Calculated properties

1. B27 titanium monosilicide (010) surface, t$_{film}$ = 5.5 Å: DFT (PBE) electron work function 4.09 eV
2. HgCdTe$_{2}$ (11$\bar{2}$0) surface (R3m), t$_{film}$ = 9.4 Å: HSE06 hybrid DFT ionization potential (IP) 5.56 eV
3. Ga$_{3}$InPAs$_{2}$Sb (Pmm2): DFT (PBEsol) bulk modulus 64 GPa
4. Ir$_{4}$ScSr (F$\bar{4}$3m), neutral strontium monovacancy, 24 atoms/cell: DFT (PBEsol) density of states N(E) averaged over approximately E$_{F}$ ± 0.4 eV 0.767 states/eV per atom
5. cubic lithium zinc antimonide, antimony-site tin, 1 out of 8: r2SCAN meta-GGA (remark: doubtful) net magnetic moment of the simulation cell (spin only) 0.407 Bohr magnetons, highest spin magnetic moment among all atomic sites 0.064 Bohr magnetons
6. Al4Se3S (P3m1), neutral S vacancy, 32-atom cell, from the pure elements: SevenNet-l3i5 (machine-learned potential) (remark: doubtful: it includes the strain energy of another functional's geometry) defect formation energy 3.57 eV
7. ruthenium, (10$\bar{1}$0)-oriented film, approximately 12 Å thick: PW91 density of states N(E) averaged over approximately E$_{F}$ ± 0.2 eV 1.208 states/eV per atom
8. AlInO$_{3}$ (R32): SevenNet-l3i5 (machine-learned potential) c$_{44}$ 77.78 GPa, max. Γ phonon freq. (computed cell) 671.8 1/cm, Poisson's ratio ν$_{H}$ in the Hill approximation 0.307, longitudinal sound speed in the polycrystalline material 7.212 km/s, S-wave velocity of the polycrystalline material 3.804 km/s, Debye temperature (elastic) 571.1 K